formula; system; method; remark; Co-O distance at the transition state (a bond that the reaction forms) [Å]; Co-C distance at the transition state (a bond that the reaction breaks) [Å]; lower bound on the transition state's imaginary frequency [cm-1]; zero-point correction to the transition-state energy (relative to the separated reactants) [eV]
methylated amorphous SiO2 (a model of SiOCH), with 2.8 Si-CH3 and 1.4 OH per nm²; reaction Co(CO)3(NO) → Co(CO)2(NO)* + CO, 1.45 nm² cell; r²SCAN+rVV10; "one patch of a glass that a learned potential made; the slab may have a lower form"; 2.32; 2.60; 133; -0.05